With r2SCAN meta-GGA, we obtain for La2AgAu4Si3 [P-4m2] an electronic density of states N(E$_F$) with SO coupling of 0.47 per eV per atom.
Calculations on C$_{14}$H$_{12}$Cl$_2$Cu$_2$N$_6$ [C2/c] with HSE06 hybrid DFT yield a calculated electronic band gap of 2.43 eV.
With r2SCAN+rVV10, we obtain for Tl$_6$SI$_2$Cl$_2$ [C2/m] an enthalpy of formation of -0.77 eV per atom.
With r2SCAN meta-GGA, we obtain for Hf$_2$Ta$_3$Ge$_4$ [P2$_1$/c] an enthalpy of formation of -0.59 eV per atom.
With r2SCAN meta-GGA, we obtain for Ag3Au3Al2 [P-62m] an average volume per atom of 16.9 Å3/atom.
With r2SCAN meta-GGA, we obtain for PdAg2Au3 [Fddd] a number of 4d electrons per palladium atom in filled states of 9.5, a barycentre of the filled part of the Pd 4d band referenced to the Fermi energy of -2.04 eV, a number of 4d electrons per silver atom in filled states of 9.9, a barycentre of the filled part of the Ag 4d band referenced to the Fermi energy of -4.48 eV, a number of 5d electrons per gold atom in filled states of 9.8 and a barycentre of the filled part of the Au 5d band referenced to the Fermi energy of -4.23 eV.
Calculations on InGaBi [P2$_1$/m] with r2SCAN+rVV10 yield a resistivity–mean free path product along the worst axis of 13.3 ×10⁻¹⁶ Ω m².
Calculations on La$_4$Co$_3$O$_{10}$ [Fmm2] with r2SCAN+U yield an elastic tensor component C$_{44}$ of 83.1 GPa, an elastic tensor component C$_{55}$ of 111 GPa and an elastic tensor component C$_{66}$ of 81.4 GPa.
Calculations on RbSr$_2$Nb$_3$O$_{10}$ [P4/mmm] with r2SCAN + SOC yield a valence-band spin-splitting energy of 0.00 meV, a VB spin-splitting coefficient α of 0.00 eV Å, a magnitude of the conduction-band spin splitting of 0.00 meV and a conduction band spin splitting parameter α$_c$ of 0.00 eV Å.
Calculations on ordered LaIn$_{0.125}$Al$_{0.875}$O$_3$ [Pm$\bar{3}$m] with r2SCAN + SOC yield a valence-band spin-splitting energy of 0.00 meV, a VB spin-splitting coefficient α of 0.00 eV Å, a magnitude of the conduction-band spin splitting of 0.00 meV and a conduction band spin splitting parameter α$_c$ of 0.00 eV Å.
Calculations on magnesium indium selenide [I$\bar{4}$2m] with r2SCAN + SOC yield a Δ$_{SO}$ of 0.36 eV, a valence-band spin-splitting energy of 0.00 meV, a VB spin-splitting coefficient α of 0.07 eV Å, a magnitude of the conduction-band spin splitting of 0.00 meV and a conduction band spin splitting parameter α$_c$ of 0.07 eV Å.
With r2SCAN meta-GGA, we obtain for Na3AmF8 [I4/mmm] an Am magnetic moment of 3.79 μ_B.
Calculations on FeCuZn$_2$ [P4/mmm] with r2SCAN meta-GGA yield a shear modulus of 46.5 GPa, a Young's modulus E of 125 GPa, a Poisson coefficient of 0.34, a density of 8.30 g cm⁻³, a bulk modulus B of 133 GPa and a universal anisotropy factor A$_U$ of 4.3.
Calculations on BaMgIn$_{11}$ [C2/m] with r2SCAN meta-GGA (remark: metallic, and in good metals electrons carry most of the heat) yield a ratio of bulk modulus to shear modulus of 4.98, a longitudinal speed of sound of 2.73 km s⁻¹, a transverse acoustic velocity of 1.09 km s⁻¹, a mean sound velocity v$_m$ of 1.23 km s⁻¹, a Θ$_D$ of 121 K and a minimum lattice contribution to the thermal conductivity of 0.30 W/(m K).
With HSE06 hybrid DFT, we obtain for SrMn(SeO$_3$)$_2$ [P2$_1$/c] a maximum absolute site-projected moment within Mn spheres of 4.20 μ_B.
With r2SCAN meta-GGA, we obtain for Mg$_{12}$InGa$_6$ [R$\bar{3}$] a nearest-neighbour Mg–Ga distance of 2.89 Å and a nearest-neighbour Mg–In distance of 3.11 Å.
Calculations on LaZn$_3$As$_3$ [R$\bar{3}$] with r2SCAN meta-GGA yield a splitting of the top two valence bands of 0.00 eV.
With r2SCAN meta-GGA, we obtain for YIrAl$_{11}$ [C2/m] a number of 4d electrons per yttrium atom in filled states of 2.2, a barycentre of the filled part of the Y 4d band referenced to the Fermi energy of -2.67 eV, a number of 5d electrons per iridium atom in filled states of 8.2, a barycentre of the filled part of the Ir 5d band referenced to the Fermi energy of -4.00 eV, a number of 3p electrons per aluminum atom in filled states of 2.1 and a barycentre of the filled part of the Al 3p band referenced to the Fermi energy of -4.54 eV.
With r2SCAN meta-GGA, we obtain for V13Mo3 [Amm2] a number of 3d electrons per vanadium atom in filled states of 3.9, a barycentre of the filled part of the V 3d band referenced to the Fermi energy of -1.48 eV, a number of 4d electrons per molybdenum atom in filled states of 5.5 and a barycentre of the filled part of the Mo 4d band referenced to the Fermi energy of -2.19 eV.
Calculations on NaTaTeO$_6$ [P$\bar{3}$1c] with r2SCAN shifted to the HSE06 gap yield a refractive index extrapolated to infinite wavelength of 1.88, an optical dielectric constant of 3.52, a RI at 589 nm of 1.91, a Δn(λ → ∞) of 0.157, an optical anisotropy Δn (589 nm) of 0.173 and an Abbe no. of 33.
With r2SCAN meta-GGA, we obtain for the 57Fe Mössbauer spectrum of LuFeH$_5$ [Cmcm] a δ$_{IS}$ (Fe, rel. to α-Fe) of 0.07 mm/s, a Mössbauer quadrupole splitting of iron of 1.51 mm/s, an electric field gradient (EFG) V$_{zz}$ at iron nuclei of 8.89 ×10²¹ V/m² and a Fe-site field-gradient asymmetry parameter of 0.34.
Calculations on Zr$_3$AuC$_2$ [P6$_3$/mmc] with r2SCAN meta-GGA yield a net magnetic moment μ of 0.10 μ_B/atom.
With r2SCAN meta-GGA, we obtain for Li$_2$BaTiS$_4$ [I$\bar{4}$2m] an electron effective mass for density of states calculations of 4.1 m0, a 300 K effective density of conduction-band states N$_C$ of 2e+20 cm^-3, an energy difference between the first and second conduction bands of 0.00 eV, an effective mass (holes) of 1.1 m0, an effective hole mass for density of states calculations of 1.0 m0 and a N$_v$ at 300 K of 2.5e+19 cm^-3.
In the lab, Zn2TiO4 (cubic inverse spinel, Fd-3m) shows an optical gap of 3.44 eV (direct Tauc plot, phase assigned within multiphase powder, diffuse reflectance Tauc plot). With r2SCAN meta-GGA, we obtain for Zn2TiO4 [C2/m] a band gap E$_g$ neglecting spin-orbit coupling (r2SCAN) of 2.69 eV.